DFT results

## Mg2I3Cl in C2/m
r²SCAN+rVV10 results
exfoliation energy: 9.4 meV/Å^2
exfoliation energy per atom: 44 meV per atom
exfoliation energy from a more stable stacking: 9.7 meV/Å^2

## Mg2Ti3O8 in P63mc, Nb at the Ti position
r²SCAN with HSE06 band edges results
remark: further charges may be stable
(+1/0) donor level above the valence band: 3.50 eV
(+1/0) donor level below the conduction band: 0.89 eV

## spinel MnCr2S4 in Fd-3m
r2SCAN meta-GGA results
minimum Mn–S interatomic distance: 2.38 Å
minimum Cr–S interatomic distance: 2.42 Å

## In(TeO3)Cl in P21/c
HSE06 hybrid DFT results
theoretical monolayer band gap: 4.75 eV

## (100) Ga4AsP3 surface in P-43m, terminated by half a plane of AsP over 2 Ga, from the bulk band edges
r2SCAN meta-GGA results
VBM depth below vacuum: 5.47 eV

## (001) ZrTaSb surface in I4/mmm, terminated by Zr over Sb
r2SCAN meta-GGA results
E_vac − E_F: 3.19 eV

## (101) In2Se2S surface in I41md, terminated by half a plane of In over S, from the bulk band edges
r²SCAN+rVV10 results
CBM depth below vacuum: 4.48 eV

## GaN, V_{Ga}-mediated Zn_{Ga} diffusion, q=-4
RPA+ on HSE06's orbitals results
remark: The guest and the vacancy have formal charges of one sign, so they may repel, and be kept together only by the definition; this method missed its lab check
barrier height for (0 0 1) in-plane migration: 2.25 eV